DFT results

half-Heusler MgCuSb (reaction: uptake_N2) was studied in the RPA on a reaction (on r²SCAN's orbitals, with some energies from r²SCAN) (remark: with the correction of another form of a product), where its exothermicity of N₂ uptake (RPA) equals 1.28 eV per molecule.

Within the RPA on a reaction (on r²SCAN's orbitals, with some energies from r²SCAN), Ca2CuGe2As (R3m) (reaction: uptake_N2) (remark: from its rivals) is found to have an exothermicity of N₂ uptake (RPA) of 1.64 eV per molecule.